Calculated properties

[PET-OMAD-S (machine-learned potential)] KAu4Sn2 (space group I4/mcm, tetragonal), Rb incorporated on the K sublattice, 1 out of 4: substitution energy = 0.15 eV
[DFT (LDA)] BiSb5Te6 (space group P3m1, trigonal), Si incorporated on the Sb sublattice (site 3 of 5), 1 out of 15 (remark: doubtful: it includes the strain energy of another functional's geometry): substitution energy = 0.69 eV
[PET-OMat-S (machine-learned potential)] Al6Sb5As (space group Pm, monoclinic), Ge incorporated on the Sb sublattice (site 2 of 5), 1 out of 10: substitution energy = 0.60 eV
[DFT (LDA)] Y2Ti2GeSi (space group P4mm), Sn substituting for Ge, 1 in 4: substitution energy = 0.62 eV
[DFT (LDA)] CuZr2 (space group I4/mmm, tetragonal), Au incorporated on the Cu sublattice, 1 out of 9 (remark: doubtful: it includes the strain energy of another functional's geometry): substitution energy = -0.82 eV
[DFT-PBE] ZrSiC2 (space group P3m1), La substituting for Zr (site 1 of 2), 1 in 8: substitution energy = 2.58 eV
[DFT-r2SCAN] Li3TlTe3 (space group Pm-3m, cubic), Sn incorporated on the Tl sublattice, 1 out of 4 (remark: doubtful): substitution energy = -0.92 eV
[DFT (LDA)] Hg2ZnTe3 (space group C2, monoclinic), In incorporated on the Hg sublattice, 1 out of 8 (remark: doubtful: it includes the strain energy of another functional's geometry): substitution energy = 0.07 eV
[PBE+D3(BJ)] Mg2ZnO3 (space group P-3m1, trigonal), Au incorporated on the Zn sublattice, 1 out of 4 (remark: doubtful: it includes the strain energy of another functional's geometry): substitution energy = 4.95 eV
[DFT-PBEsol] Al4P3As (space group Amm2, orthorhombic), Cd incorporated on the Al sublattice (next to 4 P), (001)-oriented, in-plane biaxial strain of -1.2%, 1 of 16 sites doped (remark: doubtful: it includes the strain energy of another functional's geometry): substitution energy = 1.80 eV
[DFT-PBEsol] HfZrVN3 (space group P3m1, trigonal), W incorporated on the Zr sublattice, 1 out of 4 (remark: doubtful: the cells may differ in a second way, such as a distortion that only some of them made, so their differences needn't come from the stated change): substitution energy = 3.26 eV
[DFT (LDA)] ScAlN2 (space group R-3m, rhombohedral), Hg incorporated on the Al sublattice, 1 out of 8 (remark: doubtful: it includes the strain energy of another functional's geometry): substitution energy = 7.57 eV
[DFT-r2SCAN] diamond cubic Si (space group Fd-3m), O substituting for Si, 1 in 54: substitution energy = -0.08 eV
[DFT-PBE] Co3Ni2Si10 (space group P-1), Cu substituting for Ni, 1 in 4 (remark: doubtful: it includes the strain energy of another functional's geometry): substitution energy = 1.59 eV
[PET-OMat-S (machine-learned potential)] β-Si3N4 (space group P6_3/m, hexagonal), Ce incorporated on the Si sublattice, 1 out of 12: substitution energy = 2.69 eV
[SevenNet-0 (machine-learned potential)] Hf2ZrNbN4 (space group Cmmm, orthorhombic), F incorporated on the N sublattice (next to 4 Hf, 1 Nb and 1 Zr), 1 out of 16: substitution energy = -0.13 eV
[r²SCAN+D3(BJ)] t-Se, substitutional As impurity, 1 out of 27: substitution energy = 0.52 eV
[DFT (LDA)] SiPb (space group P6_3mc, hexagonal), Sb incorporated on the Pb sublattice, 1 out of 18: substitution energy = 0.13 eV
[DFT-PBEsol] AlSb (space group P3m1, trigonal), Ti incorporated on the Al sublattice, 1 out of 18 (remark: doubtful): substitution energy = 1.16 eV
[DFT-PBEsol] WMoSe2Te2 (space group P3m1), Sb substituting for Se (next to 3 W), 1 in 8 (remark: doubtful: it includes the strain energy of another functional's geometry): substitution energy = 2.07 eV
[DFT-PBEsol] InAl2As3 (space group P3m1, trigonal), Si incorporated on the Al sublattice (site 2 of 2), 1 out of 8: substitution energy = 1.58 eV
[SevenNet-0 (machine-learned potential)] TiN (space group P6_3/mmc, hexagonal), O incorporated on the N sublattice, 1 out of 18: substitution energy = -1.79 eV
[SevenNet-l3i5 (machine-learned potential)] TaVC2 (space group R-3m, rhombohedral), Ti incorporated on the Ta sublattice, 1 out of 7: substitution energy = -0.94 eV
[DFT-r2SCAN] NbSiC2 (space group P3m1, trigonal), Ta incorporated on the Nb sublattice (site 2 of 2), 1 out of 8: substitution energy = -0.17 eV